optPBE-vdW run on zinc-blende AlP (F-43m), -1.5% equibiaxial strain in (111) finished: ΔE vs. the undeformed cell = 5.717 meV atom⁻¹, average in-plane stress (tensile positive) = -2.919 GPa
DFT-r2SCAN run on InNiF6 (R-3) finished: unit-cell parameter c = 13.74 Å, calculated density = 4.673 g/cm3, ⟨d_NN⟩ = 1.919 Å, shortest In–X distance (X in the first shell) = 2.082 Å, longest In bond length in the first coordination shell = 2.082 Å
DFT-HSE06 run on PtHfSi (F-43m), at a pressure of 5 GPa finished: computed bandgap energy = 1.90 eV
BEEF-vdW run on Hg3S2Se (P6_3mc) finished: enthalpy of formation = -0.06 eV per atom
DFT-PBEsol run on ScZr2MgN (P4/mmm), +1.6% biaxial strain in the (001) plane finished: cell volume per atom = 18.3 Å³/atom
DFT-r2SCAN run on Sn2Ru2LaCa (P4mm), +4.5% biaxial strain in (001), no Poisson relaxation finished: lowest zone-center optical phonon frequency (negative if imaginary) = 68.61 1/cm
DFT-PBEsol run on fcc Pt, +2% axial strain in the [001] direction finished: phonon-induced electrical resistivity parallel to the basal plane at room temperature = 8.034 μΩ-cm, ρ_ph(300 K) along c = 7.816 μΩ-cm, electron-phonon coupling parameter = 0.539, electron mean free path λ (300 K) = 5.826 nm [experiment: unstrained Pt (Fm-3m): resistivity = 10 μΩ cm (293 K, wire), electron–phonon coupling constant = 0.6 (empirical, from tunnelling, Tc and specific heat); unstrained Pt (cubic, Fm-3m): resistivity = 10.5 μΩ cm (293 K)]
DFT (LDA) run on hcp Cd (P63/mmc), -1.5% uniaxial strain along [11-20] finished: lowest zone-center optical phonon frequency (negative if imaginary) = 41.55 1/cm
DFT-PBEsol run on CuLaMg (P4/nmm) finished: C33 = 60.09 GPa, C44 = 18.33 GPa, Drude ħω_p (rms average over x, y and z) = 3.691 eV, free-carrier plasma energy in the ab plane = 4.195 eV, Drude plasma frequency for light polarized along c = 2.383 eV, mean ρ_0 × λ over crystal directions = 15.00 10⁻¹⁶ Ω m²
DFT-HSE06 run on Pt3NiSi8 (Pm-3m) finished: enthalpy of formation = -0.44 eV per atom
PET-OMAD-S (machine-learned potential) run on BiLaRb2S4 (P2/m) finished: enthalpy of formation = -1.30 eV per atom
SevenNet-0 (machine-learned potential) run on InSnF5 (Immm), -0.75% biaxial strain in the (001) plane finished: ΔE vs. the undeformed cell = 0.920 meV atom⁻¹, average in-plane stress (tensile positive) = -0.952 GPa
DFT-r2SCAN run on CaCdSi2N4 (I-4), on the lattice of CaZnSi2N4 (remark: without LO-TO splitting) finished: maximum zone-center phonon frequency (no LO-TO splitting) = 994 1/cm
DFT-r2SCAN run on Ti4Pt3NiGe4 (R3m) finished: enthalpy of formation = -0.91 eV per atom
r2SCAN+rVV10 run on Fe2Pt5Ni (I4/mmm) finished: enthalpy of formation = -0.28 eV per atom
DFT-r2SCAN run on Al6As5Sb (P3m1), +3% equibiaxial strain in (0001) finished: cell volume per atom = 25.0 Å³/atom